Calculated properties

solid Zr(C16H20)(BH4)2 (C16H20 has SMILES CC(C)(c1ccc[cH-]1)C(C)(C)c1ccc[cH-]1), molecular crystal, space group P-1, Z = 2 in the primitive cell by rev-vdW-DF2 → mean r(Zr–C) 2.503 Å, mean r(Zr–B) 2.581 Å, shortest intermolecular B···H distance 2.74 Å, shortest intermolecular C···H distance 2.75 Å, shortest intermolecular carbon–carbon contact distance 3.34 Å